Calculated properties

compound, space group, system, method, remark, result
ZrNbO4F, P2221, holes, HSE06 + spin-orbit coupling, -, 300 K Seebeck coefficient when doped to 1e+18 carriers per cubic centimeter 619 μV/K; 300 K Seebeck coefficient when doped to 1e+19 carriers per cubic centimeter 421 μV/K; 300 K Seebeck coefficient when doped to 1e+20 carriers per cubic centimeter 234 μV/K; 300 K Seebeck coefficient when doped to 1e+21 carriers per cubic centimeter 103 μV/K
monoclinic silicon ditelluride, "P2_1/c, monoclinic", p-type carriers, r2SCAN + spin-orbit coupling, "The undoped crystal's own electrons and holes change the coefficient by 10 μV/K or more up to 10¹⁸ per cm³ at 900 K, and the second set's often at heavier doping and lower temperature too. Those values hang on the gap, and on giving electrons and holes the same relaxation time. r2SCAN usually makes a gap too narrow. HSE06 gives these bands a gap of 1.17 eV", 300 K Seebeck coefficient when doped to 1e+18 carriers per cubic centimeter 411 μV/K; 300 K Seebeck coefficient when doped to 1e+19 carriers per cubic centimeter 223 μV/K; 300 K Seebeck coefficient when doped to 1e+20 carriers per cubic centimeter 96 μV/K; 300 K Seebeck coefficient when doped to 1e+21 carriers per cubic centimeter 61 μV/K
montebrasite (LiAlPO5H), -, p-type carriers, HSE06 + spin-orbit coupling, -, 300 K Seebeck coefficient when doped to 1e+18 carriers per cubic centimeter 735 μV/K; 300 K Seebeck coefficient when doped to 1e+19 carriers per cubic centimeter 537 μV/K; 300 K Seebeck coefficient when doped to 1e+20 carriers per cubic centimeter 339 μV/K; 300 K Seebeck coefficient when doped to 1e+21 carriers per cubic centimeter 146 μV/K
HoN, Fm-3m, holes, HSE, -, 300 K Seebeck coefficient when doped to 1e+18 carriers per cubic centimeter 506 μV/K; 300 K Seebeck coefficient when doped to 1e+19 carriers per cubic centimeter 310 μV/K; 300 K Seebeck coefficient when doped to 1e+20 carriers per cubic centimeter 135 μV/K; 300 K Seebeck coefficient when doped to 1e+21 carriers per cubic centimeter 37 μV/K
orthorhombic NbInB2O6, "Pmn2_1, orthorhombic", mobile electrons, HSE06 + spin-orbit coupling, -, 300 K Seebeck coefficient when doped to 1e+18 carriers per cubic centimeter -481 μV/K; 300 K Seebeck coefficient when doped to 1e+19 carriers per cubic centimeter -286 μV/K; 300 K Seebeck coefficient when doped to 1e+20 carriers per cubic centimeter -120 μV/K; 300 K Seebeck coefficient when doped to 1e+21 carriers per cubic centimeter -64 μV/K
cubic Rh3ScC, "Pm-3m, cubic", mobile electrons, r2SCAN + spin-orbit coupling, "The undoped crystal's own electrons and holes change the coefficient by 10 μV/K or more up to 10²¹ per cm³ at 300 K, up to 10²¹ at 600 K and up to 10²¹ at 900 K, and the second set's often at heavier doping and lower temperature too. Those values, of which some even have their sign reversed, hang on the overlap, and on giving electrons and holes the same relaxation time. r2SCAN can close a real gap. HSE06 gives these bands no gap", 300 K Seebeck coefficient when doped to 1e+18 carriers per cubic centimeter 2 μV/K; 300 K Seebeck coefficient when doped to 1e+19 carriers per cubic centimeter -1 μV/K; 300 K Seebeck coefficient when doped to 1e+20 carriers per cubic centimeter -19 μV/K; 300 K Seebeck coefficient when doped to 1e+21 carriers per cubic centimeter -34 μV/K
monoclinic ordered Ba0.5Ca0.5CO3, "P2_1/m, monoclinic", mobile electrons, r2SCAN + spin-orbit coupling, -, 300 K Seebeck coefficient when doped to 1e+18 carriers per cubic centimeter -599 μV/K; 300 K Seebeck coefficient when doped to 1e+19 carriers per cubic centimeter -402 μV/K; 300 K Seebeck coefficient when doped to 1e+20 carriers per cubic centimeter -217 μV/K; 300 K Seebeck coefficient when doped to 1e+21 carriers per cubic centimeter -78 μV/K
monoclinic HfCu2Te3, "C2/m, monoclinic", p-type carriers, HSE06 + spin-orbit coupling, -, 300 K Seebeck coefficient when doped to 1e+18 carriers per cubic centimeter 369 μV/K; 300 K Seebeck coefficient when doped to 1e+19 carriers per cubic centimeter 182 μV/K; 300 K Seebeck coefficient when doped to 1e+20 carriers per cubic centimeter 56 μV/K; 300 K Seebeck coefficient when doped to 1e+21 carriers per cubic centimeter 29 μV/K
Li2In2GeS6, Cc, holes, r2SCAN + spin-orbit coupling, -, 300 K Seebeck coefficient when doped to 1e+18 carriers per cubic centimeter 571 μV/K; 300 K Seebeck coefficient when doped to 1e+19 carriers per cubic centimeter 376 μV/K; 300 K Seebeck coefficient when doped to 1e+20 carriers per cubic centimeter 203 μV/K; 300 K Seebeck coefficient when doped to 1e+21 carriers per cubic centimeter 77 μV/K
monoclinic AsSe2, "C2, monoclinic", mobile electrons, HSE06 + spin-orbit coupling, -, 300 K Seebeck coefficient when doped to 1e+18 carriers per cubic centimeter -563 μV/K; 300 K Seebeck coefficient when doped to 1e+19 carriers per cubic centimeter -366 μV/K; 300 K Seebeck coefficient when doped to 1e+20 carriers per cubic centimeter -178 μV/K; 300 K Seebeck coefficient when doped to 1e+21 carriers per cubic centimeter -58 μV/K
InS, Pnnm, holes, HSE06 + spin-orbit coupling, -, 300 K Seebeck coefficient when doped to 1e+18 carriers per cubic centimeter 491 μV/K; 300 K Seebeck coefficient when doped to 1e+19 carriers per cubic centimeter 295 μV/K; 300 K Seebeck coefficient when doped to 1e+20 carriers per cubic centimeter 123 μV/K; 300 K Seebeck coefficient when doped to 1e+21 carriers per cubic centimeter 31 μV/K
monoclinic LaCO, "C2/m, monoclinic", p-type carriers, HSE06 + spin-orbit coupling, -, 300 K Seebeck coefficient when doped to 1e+18 carriers per cubic centimeter 650 μV/K; 300 K Seebeck coefficient when doped to 1e+19 carriers per cubic centimeter 452 μV/K; 300 K Seebeck coefficient when doped to 1e+20 carriers per cubic centimeter 257 μV/K; 300 K Seebeck coefficient when doped to 1e+21 carriers per cubic centimeter 90 μV/K
monoclinic Al14Mg3O24, "Cm, monoclinic", mobile electrons, HSE06 + spin-orbit coupling, -, 300 K Seebeck coefficient when doped to 1e+18 carriers per cubic centimeter -373 μV/K; 300 K Seebeck coefficient when doped to 1e+19 carriers per cubic centimeter -186 μV/K; 300 K Seebeck coefficient when doped to 1e+20 carriers per cubic centimeter -55 μV/K
trigonal Ag2SrS2, "P-3m1, trigonal", p-type carriers, r2SCAN + spin-orbit coupling, -, 300 K Seebeck coefficient when doped to 1e+18 carriers per cubic centimeter 602 μV/K; 300 K Seebeck coefficient when doped to 1e+19 carriers per cubic centimeter 406 μV/K; 300 K Seebeck coefficient when doped to 1e+20 carriers per cubic centimeter 226 μV/K; 300 K Seebeck coefficient when doped to 1e+21 carriers per cubic centimeter 92 μV/K
orthorhombic MgCaSrP2, "Cmc2_1, orthorhombic", mobile electrons, r2SCAN + spin-orbit coupling, -, 300 K Seebeck coefficient when doped to 1e+18 carriers per cubic centimeter -401 μV/K; 300 K Seebeck coefficient when doped to 1e+19 carriers per cubic centimeter -211 μV/K; 300 K Seebeck coefficient when doped to 1e+20 carriers per cubic centimeter -68 μV/K; 300 K Seebeck coefficient when doped to 1e+21 carriers per cubic centimeter -29 μV/K
rhombohedral InAsF6, "R-3, rhombohedral", mobile electrons, HSE06 + spin-orbit coupling, -, 300 K Seebeck coefficient when doped to 1e+18 carriers per cubic centimeter -556 μV/K; 300 K Seebeck coefficient when doped to 1e+19 carriers per cubic centimeter -360 μV/K; 300 K Seebeck coefficient when doped to 1e+20 carriers per cubic centimeter -174 μV/K; 300 K Seebeck coefficient when doped to 1e+21 carriers per cubic centimeter -51 μV/K
ZnGa2Te3S, P1, electrons, r2SCAN + spin-orbit coupling, -, 300 K Seebeck coefficient when doped to 1e+18 carriers per cubic centimeter -315 μV/K; 300 K Seebeck coefficient when doped to 1e+19 carriers per cubic centimeter -137 μV/K; 300 K Seebeck coefficient when doped to 1e+20 carriers per cubic centimeter -59 μV/K
monoclinic CsHS2O6F2, "C2/c, monoclinic", mobile electrons, HSE06 + spin-orbit coupling, -, 300 K Seebeck coefficient when doped to 1e+18 carriers per cubic centimeter -416 μV/K; 300 K Seebeck coefficient when doped to 1e+19 carriers per cubic centimeter -224 μV/K; 300 K Seebeck coefficient when doped to 1e+20 carriers per cubic centimeter -75 μV/K
rhombohedral AuBiSeS, "R3m, rhombohedral", mobile electrons, HSE06 + spin-orbit coupling, -, 300 K Seebeck coefficient when doped to 1e+18 carriers per cubic centimeter -352 μV/K; 300 K Seebeck coefficient when doped to 1e+19 carriers per cubic centimeter -169 μV/K; 300 K Seebeck coefficient when doped to 1e+20 carriers per cubic centimeter -55 μV/K
trigonal V2MgAg2BaO8, "P-3, trigonal", p-type carriers, HSE06 + spin-orbit coupling, -, 300 K Seebeck coefficient when doped to 1e+18 carriers per cubic centimeter 796 μV/K; 300 K Seebeck coefficient when doped to 1e+19 carriers per cubic centimeter 597 μV/K; 300 K Seebeck coefficient when doped to 1e+20 carriers per cubic centimeter 399 μV/K; 300 K Seebeck coefficient when doped to 1e+21 carriers per cubic centimeter 201 μV/K
orthorhombic tungsten dioxydifluoride, "Cmcm, orthorhombic", p-type carriers, HSE06 + spin-orbit coupling, -, 300 K Seebeck coefficient when doped to 1e+18 carriers per cubic centimeter 656 μV/K; 300 K Seebeck coefficient when doped to 1e+19 carriers per cubic centimeter 457 μV/K; 300 K Seebeck coefficient when doped to 1e+20 carriers per cubic centimeter 259 μV/K; 300 K Seebeck coefficient when doped to 1e+21 carriers per cubic centimeter 74 μV/K
rhombohedral bismuth scandium oxide, "R3c, rhombohedral", p-type carriers, r2SCAN + spin-orbit coupling, -, 300 K Seebeck coefficient when doped to 1e+18 carriers per cubic centimeter 821 μV/K; 300 K Seebeck coefficient when doped to 1e+19 carriers per cubic centimeter 622 μV/K; 300 K Seebeck coefficient when doped to 1e+20 carriers per cubic centimeter 424 μV/K; 300 K Seebeck coefficient when doped to 1e+21 carriers per cubic centimeter 229 μV/K
triclinic arsenic oxide trifluoride, "P1, triclinic", mobile electrons, r2SCAN + spin-orbit coupling, -, 300 K Seebeck coefficient when doped to 1e+18 carriers per cubic centimeter -458 μV/K; 300 K Seebeck coefficient when doped to 1e+19 carriers per cubic centimeter -264 μV/K; 300 K Seebeck coefficient when doped to 1e+20 carriers per cubic centimeter -100 μV/K; 300 K Seebeck coefficient when doped to 1e+21 carriers per cubic centimeter -26 μV/K
orthorhombic zirconium pentatelluride, "Cmcm, orthorhombic", mobile electrons, HSE06 + spin-orbit coupling, -, 300 K Seebeck coefficient when doped to 1e+18 carriers per cubic centimeter -188 μV/K; 300 K Seebeck coefficient when doped to 1e+19 carriers per cubic centimeter -225 μV/K; 300 K Seebeck coefficient when doped to 1e+20 carriers per cubic centimeter -115 μV/K; 300 K Seebeck coefficient when doped to 1e+21 carriers per cubic centimeter -45 μV/K